With DFT (PBEsol), we obtain for the (100) surface plane of HfVO$_{4}$ (C2/m) (6.0 Å thick film) a valence band maximum below the vacuum level of 4.8 eV.

With PBEsol+DMFT, we obtain for the (110) surface plane of MnAu$_{2}$Zn (Fm$\bar{3}$m) (8.9 Å thick film) a computed band gap E$_{g}$ of 0.0 eV.

Calculations on the (100) surface plane of HfCo$_{4}$As$_{2}$ (P4$_{2}$/mnm) (3.5 Å thick film) with DFT (r2SCAN) (remark: doubtful) yield a surface formation energy of 1.7 J/m^2.

With r²SCAN+D3(BJ), we obtain for a freestanding sheet of CuTeSeCl (P2$_{1}$/c) (layer count 1) a conduction band minimum below the vacuum level of 4.3 eV.

Calculations on a Bi$_\text{Sb}$ center (site 2 of 3) in SbS (P$\bar{3}$m1) (1-in-18 replacement) with rVV10 yield a substitutional energy of -0.4 eV.

With vdW-DF3-opt1, we obtain for the (100) surface plane of BaSc$_{2}$As$_{2}$ (I4/mmm) (6.6 Å thick film) (remark: doubtful: it includes the strain energy of another functional's geometry) a surface formation energy of 1.2 J/m^2.

With DFT (PBEsol), we obtain for the (100) surface of BaSrRu2O6 (I-42m) (11.1 Å film) a D(E) averaged from about 0.2 eV below to about 0.2 eV above E$_{F}$ of 0.639 states/eV per atom, a spin polarization P close to the Fermi level of -7.83 % and a largest single-site spin moment (m$_{max}$) of 0.784 Bohr magnetons.

Calculations on GdRu$_{2}$B$_{2}$ (Fddd) with PBEsol+SOC yield a computed band gap E$_{g}$ of 0.0 eV.

With DFT (LDA), we obtain for a Sb$_\text{Mn}$ center in Na$_{2}$MnGeO$_{4}$ (Pc) (1-in-4 replacement) a M$_{tot}$ per cell of 16 Bohr magnetons and a largest single-site spin moment (m$_{max}$) of 4.723 Bohr magnetons.

With hybrid DFT (HSE06), we obtain for B2 MoW a S-wave velocity of the polycrystalline material of 3.264 km s⁻¹ and a Debye characteristic temperature from elastic data of 433.5 K.

With DFT (r2SCAN), we obtain for SrCa3AgPd3 (Pmm2) a ρ of 5.615 g cm⁻³, an average nearest-neighbor distance of 3.070 Å, a length of lattice vector a of 5.108 Å, a lattice parameter b of 5.126 Å, a cell parameter along the c axis of 7.173 Å and an average nearest-neighbor distance around Pd (CN = 14) of 3.326 Å.

With HSE03, we obtain for the (001) surface of InRhO3 (Pnma) (10.5 Å film) a valence band maximum below the vacuum level of 5.8 eV.